First-principles data

Compound & Symmetry & Functional & Incompressibility [GPa] \\
\hline
Mo₄GeSi₇ & Pmm2 & GGA-PBEsol & 214 \\